Simulation summary

[r2SCAN meta-GGA] Mg2ZnS3 (Cc): bulk modulus B = 65 GPa
[r²SCAN+U] MnV2O5 (Cmcm): bulk modulus B = 106 GPa
[r2SCAN meta-GGA] Fe3CoAl4 (I4/mmm): bulk modulus B = 134 GPa
[r²SCAN+rVV10] Sc5Se8 (C2/m): bulk modulus B = 49 GPa
[r²SCAN+rVV10] GdTa3O9 (P21/m): bulk modulus B = 153 GPa
[r2SCAN meta-GGA] Mg3CdO4 (Pmn21): bulk modulus B = 120 GPa
[r²SCAN+U] MgZn15V16O48 (P1): bulk modulus B = 164 GPa
[GGA-PBEsol] Nb4As3 (Cmcm): bulk modulus B = 181 GPa
[r²SCAN+rVV10] MgZn4Te5 (I-4m2): bulk modulus B = 49 GPa
[r2SCAN meta-GGA] Pd7Ge (Fm-3m): bulk modulus B = 182 GPa
[r²SCAN+rVV10] PdGe7Te16 (I-4): bulk modulus B = 25 GPa
[r2SCAN meta-GGA] TiVAl2 (P4/mmm): bulk modulus B = 114 GPa